Calculated properties

1. Sr2Ni3ZnGe4 [P-4m2], on the lattice of Sr2Pt3ZnGe4: r²SCAN ⟨dNN⟩ 2.694 angstrom, average distance from the Ni site to its first coordination shell 2.526 angstrom
2. Fe₇Sn₇F₃₄ [C2/m, No. 12]: r²SCAN (remark: not the ground state) maximum site-projected spin moment 4.091 μB
3. GeSn3TeSe3 [Amm2]: GGA-PBEsol formation energy per atom -0.34 eV atom⁻¹
4. MgPb₂Sn₂Se₅ [R3m, No. 160]: revTPSS electronic density of states near the Fermi level (within about 0.2 eV) 0.018 states/eV per atom